Task: estimate the SG4 result for Cu3SbSe4 [I-42m] (remark: doubtful: it includes the strain energy of another functional's geometry).
Answer: formation energy -0.13 eV/atom
As measured, it has a formation enthalpy of -178.6 kJ/mol (298 K, EMF).

Q: What does HSE06 give for HfRhPdSn [F$\bar{4}$3m] (remark: doubtful: it includes the strain energy of another functional's geometry)?
A: The formation energy is -0.91 eV/atom.

Task: estimate the r2SCAN+rVV10 result for PbClI [P4/nmm].
Answer: formation energy -1.23 eV/atom

Task: estimate the r2SCAN result for ZrB12 [Fm-3m].
Answer: formation energy -0.23 eV/atom

Task: estimate the PBEsol result for ZrTa$_{5}$Mo$_{6}$ [Immm].
Answer: formation energy -0.14 eV/atom

Task: estimate the rev-vdW-DF2 result for ScSb$_{3}$Se$_{4}$S$_{2}$ [Pm].
Answer: formation energy -0.65 eV/atom

Task: estimate the MACE-MPA-0+D3(BJ) (machine-learned potential) result for Mg2GeSiAs4 [I-4].
Answer: formation energy -0.26 eV/atom

Task: estimate the MACE-MPA-0 (machine-learned potential) result for HfTi3Ru2 [Amm2].
Answer: formation energy -0.49 eV/atom

Q: What does r2SCAN give for LaAuAl6 [P4/mmm]?
A: The formation energy is -0.43 eV/atom.

Q: What does PET-MAD-S 1.6 (machine-learned potential) give for SnSi$_{8}$C [R3m]?
A: The formation energy is 0.29 eV/atom.

Task: estimate the PET-OMat-S (machine-learned potential) result for Ag$_{3}$AuSb$_{4}$Te$_{4}$ [Cm].
Answer: formation energy -0.04 eV/atom

Q: What does PBEsol give for Nb$_{2}$CuSi$_{2}$ [Immm]?
A: The formation energy is -0.58 eV/atom.